We ran RPBE//r²SCAN+rVV10 on the etch step *ReF5 + *F → ReF6(g) (the Re is an adatom, and takes F from the terrace) on Re(0001) with a terrace F density of 3.8 per nm² (surface unit cell of 1.05 nm²) (remark: not checked against measurements; the open-shell product is less sure; the product is barely a minimum) and found that its desorption energy of the product molecule is 0.00 eV.

We ran harmonic transition-state theory on optB88-vdW//rev-vdW-DF2 on H2O* → OH* + H* on O-precovered, Si-terminated CoSi2(111) (10.8 O/nm²) (1.12 nm² surface supercell) (remark: the same calculation in rev-vdW-DF2 missed its lab check on clean surfaces' barriers; the surface itself rearranges; the layer rearranges into a lower form than its reference; the layer has a lower arrangement that the search missed; the barrier may be too high, as the path starts above the reactants' lowest state; counts from the reactant's rearranged layer; the top may be too high, as its layer is in a higher form than the reactant's; may include a further rebuilding of the surface; may be too fast, as any rise to the separated fragments isn't counted) and found that its base-10 logarithm of the forward reaction rate constant in s⁻¹ at 200 °C is -4.3, its base-10 logarithm of the forward reaction rate constant in s⁻¹ at 300 °C is -1.4 and its base-10 logarithm of the forward reaction rate constant in s⁻¹ at 400 °C is 0.7.

When the transition state in the aqueous cleavage of the Si-C bond of Si(CH3)2(OH)-CH3 (a cluster model of a low-k organosilicate) by HF2⁻ (3 further explicit waters, etchant at 1 mol/L, direct path with no adduct; at this point: Si-F forms, Si-C breaks and H transfer) is calculated with B3LYP-D4/C-PCM, the r(Si–C_leaving) is 2.233 angstrom, the magnitude of the imaginary wavenumber is 903 1/cm, the r(Si–F, forming) is 1.808 angstrom and the angle between the incoming and leaving groups at the reaction center is 173 degrees.

When the gas-phase dissociative electron attachment e⁻ + TiCpBr2 → TiBr2⁻ + Cp is calculated with ωB97M-V//ωB97X-D3(BJ) (remark: not checked against measurements; a ground state's spin is unsure), the 0 K thermochemical limit for the reaction is 2.50 eV.

When the reaction C2H3O2* + H2 → AcOH + H* at a full inhibitor layer of acetic acid (bound by AcOH + NH2* → C2H3O2* + NH3; 4.3 per nm²) on a-Si3N4 with an areal density of 4.3 per nm² for NH2 and 4.3 per nm² for NH (10 Pa gas pressure, 1.16 nm² cell) is calculated with transition-state theory on rev-vdW-DF2//r²SCAN+rVV10 (remark: r2SCAN+rVV10 missed its lab check on layers' densities and losses; its edge-sharing tetrahedra may be unusually reactive; one patch of a glass that a learned potential made; the slab has a lower form), the Arrhenius activation energy for reaction from the adsorbed state (250 °C) is 1.93 eV, the log10(k/s⁻¹) from the adsorbed state at 250 °C is -9.4, the common logarithm of the rate coefficient for the reverse process (per second) at 250 °C is -2.2, the Arrhenius activation energy of the gaseous product's desorption step, 250 °C is 0.57 eV, the log10 of the first-order rate constant for desorption of the gaseous product in s⁻¹ at 250 °C is 11.2 and the base-10 logarithm of the reactive sticking coefficient, 250 °C is -22.0.

We ran HISS on a near-interface O vacancy with F incorporated in an amorphous Al2O3/bixbyite In2O3(001) stack (0.1 Å deep in a-Al2O3, measured from interface 1) (remark: one site in one model; a nearby site is lower; a lower state of another sort isn't counted; a lower structure may be missing; not checked against measurements) and found that its ΔE_pass (vs. molecular F2, EF at bixbyite In2O3 midgap, negative if exothermic) is -3.59 eV and its passivation reaction energy (negative if exothermic) from HF, releasing 1/2 H2 (Fermi level at mid-gap of bixbyite In2O3) is -0.55 eV.

When Ca/Ti co-substituted GaN in the layered hexagonal phase, kept flat, with cation-site fractions of 4.17% and 4.17%, respectively (σ = 0, single SQS configuration, Ga44Ca2Ti2N48) is calculated with r²SCAN+rVV10 (remark: not checked against measurements), the unit-cell edge length a is 3.339 angstrom and the c lattice parameter is 4.667 angstrom.

We ran ωB97M-V//r²SCAN+rVV10 on butanal adsorbed on amorphous SiO2 with 4.1 F per nm² (coverage 0.69 per nm², reacted: its O on 1 Si, 1 of its C on 1 O, inserted into a surface bond, and in the surface 1 Si-O bond opened) (remark: not checked against measurements; one small patch, and a learned potential made the glass; the surface is metastable, as it has a lower form; other products may be lower) and found that its reactive chemisorption energy, gas-phase reference (negative = exothermic) is -1.18 eV.

We ran PBEsol on r²SCAN+rVV10 geometries on a vacancy of N at the 180° domain wall on (21-30) in wurtzite AlN (an IDB* with a kink every 2½ cells, whose step moves those kinks, at -2% biaxial strain across the polar axis, charge +1, one defect per 81 Å² of wall) (remark: not checked against measurements) and found that its DW migration barrier, defect-free, same wall area is 1.161 eV.

When an isolated slab with 7 metal-atom layers built from bulk antipolar Pbca HfO2 in the (100) orientation (indexed with a = 10.0 Å, b = 5.2 Å, c = 5.0 Å, no adsorbates) is calculated with one-shot HSE06 on r²SCAN+rVV10 orbitals and geometries (remark: not checked against measurements; the k-mesh can miss a band edge), the ionization potential (IP) at the face with the higher vacuum level is 8.19 eV, the surface ionization potential on the side where the vacuum level lies lower is 7.97 eV, the electron affinity χ on the side with the higher vacuum level is 2.69 eV, the electron affinity relative to the lower of the film's two vacuum levels is 2.47 eV and the theoretical bandgap energy (counting any surface states) is 5.50 eV.

We ran RPBE on rescaled r²SCAN geometries on a suspended 0.75 nm diameter [100]-oriented nanowire of molybdenum (Mo) [Im-3m] (9 atoms per unit cell) (remark: not checked against measurements) and found that its per-atom excess energy E_exc vs. bulk (0 K) is 1.443 eV/atom and its energy relative to bulk, normalised to the nominal surface area (T = 0 K) is 2.75 J/m^2.

When an H atom (neighbours Ga at 1.55 Å (which has 3 O), In at 1.92 Å (4 O); nearest O at 2.26 and 2.44 Å) at interstitial H (charge -1; as H on metal; nearest metals Ga at 1.5 Å, In at 1.9 Å, In at 3.1 Å, Ga at 3.2 Å and Ga at 3.2 Å) in In-Ga-O in the amorphous phase (In:Ga at. ratio 1:1) is calculated with LAK on r²SCAN geometries (remark: such values missed their lab check, which had only other elements; a learned potential made the glass; usually not the lowest form at this charge), the ²H quadrupolar coupling constant (C_Q) is 0.109 MHz and the asymmetry ηQ of the quadrupole coupling tensor is 0.14.

When a near-interface Si dangling bond with three Si neighbours in La:HfO2/SiO2/Si(001) (0.7 Å deep in Si, interface 4, bottom Si(001)/SiO2 interface) is calculated with DFT-HSE06 (remark: one site in one model; this method failed its lab check), the Et − Ev (+1/0), Si is 0.14 eV, the depth of the (+1/0) transition level below the Si conduction band edge is 0.98 eV, the ε(+1/0) − E_VBM, a-HfO2 is 2.89 eV, the EC − Et (+1/0, a-HfO2) is 2.66 eV, the ε(+1/0) − E_VBM, a-SiO2 is 3.84 eV and the EC − Et (+1/0, a-SiO2) is 3.63 eV.

When HfCp2Me2 adsorbed on diamond(100)-(2×1), with one H on each dimer atom (associative (non-dissociative) adsorption at 0.99 nm⁻²) is calculated with HSE06-D3//r²SCAN+rVV10 (remark: not checked against measurements), the energy of adsorption, negative when adsorption is favorable is -0.65 eV.

When gaseous MnI2 is calculated with PBE0-D3(BJ), the Mn-I internuclear separation (center-ligand) is 2.519 angstrom, the IAO partial charge of the central Mn atom is 1.16 e and the q_Bader(Mn), central atom is 1.13 e.

When a rock-salt MgO supercell with 2 of its 16 Mg atoms replaced by Ba (single SQS, relaxed to zero stress) is calculated with r²SCAN+rVV10 (remark: not checked against measurements; the rock-salt cell is partly reconstructed), the energy relative to 0.875 rock-salt MgO + 0.125 rock-salt BaO is 437.9 meV per formula unit.

When N on O's site in amorphous In-Ga-Zn oxide (In:Ga:Zn = 2:3:1) (at an O site originally bonded to Ga at 1.85 Å, Ga at 2.02 Å, In at 2.09 Å) is calculated with DFT-r2SCAN (remark: a learned potential made the glass; not checked against measurements, and a related check on crystals missed; the RPA puts such levels lower in energy; one site in one model; includes a lasting rearrangement of the glass), the charge-state transition level (+/-) under the CBM is 0.40 eV.

When the Ga vacancy complexed with a N-for-O substitution in β-gallium oxide [C2/m] (charge -1, spin 1/2, on the Ga site with 4 O at a mean 1.84 Å and the O site with 3 Ga at a mean 1.87 Å, about C1 symmetry, nucleus: O with 1 N at 1.34 Å and 1 Ga at 2.05 Å, 1.34 Å from the atom with the most spin) is calculated with r²SCAN on HSE06 geometries (remark: this charge is never the stable one; in a test radical the isotropic part was over 25% off the all-electron value), the isotropic hyperfine interaction with the oxygen-17 nucleus is -40.1 MHz and the ¹⁷O anisotropic hfi parameter (A∥ − a)/2 is -42.6 MHz.

We ran r²SCAN+rVV10//rev-vdW-DF2 on the elementary step AlH2(CH3)* + * → AlH(CH3)* + H* on Al3Ti(110) with Al termination (remark: this method puts whole depositions too far uphill) and found that its reaction energy at infinite separation of the adsorbed species is 0.07 eV.

We ran ωB97M-V//ωB97X-D3(BJ) on gaseous Ir(EtCp)2⁻ (anion of: bis(ethylcyclopentadienyl)iridium) and found that its spin multiplicity of the ground state is 1.

When an isolated pair of neutral S and Mn atoms (lowest electronic state found, relative to the separate atoms) is calculated with scalar-relativistic Hartree-Fock (remark: not checked against measurements), the E_int at R = 1.8 Å is 1.000 eV.

We ran optB88-vdW//r²SCAN+rVV10 on tetrakis(dimethylamido)hafnium adsorbed on bare (100) face of TiN (1.16 nm² surface unit cell) (remark: not checked against measurements) and found that its adsorption energy of the intact molecule, negative when bound is -2.81 eV.

We ran ωB97X-D3(BJ) on gaseous Zr(MeCp)Me(OMe)⁺ (singlet, cation of: methoxo(methyl)(methylcyclopentadienyl)zirconium) and found that its minimum center–ligand bond length r(Zr–C) is 2.181 angstrom, its longest Zr(center)–C(ligand) distance is 2.488 angstrom, its Zr-O internuclear distance is 1.873 angstrom, its C-Zr-MeCp angle is 109 degrees, its C–Zr–O angle is 104 degrees and its MeCp-Zr-O angle is 119 degrees.

When oxygen vacancy in amorphous InGaZnO4 (independent structural model 6 with 168 atoms) is calculated with HISS + transition-state theory with r²SCAN prefactors (remark: a learned potential made the glass; not checked against measurements; the highest saddle's energy is only estimated), the lg(D / cm² s⁻¹) at 100 °C, Fermi level at EC, with trapping at charge 0 is -22.0, the lg(D / cm² s⁻¹) at 200 °C, Fermi level at EC, with trapping at charge 0 is -17.8, the lg(D / cm² s⁻¹) at 300 °C, Fermi level at EC, with trapping at charge 0 is -15.0 and the lg(D / cm² s⁻¹) at 400 °C, Fermi level at EC, with trapping at charge 0 is -13.1.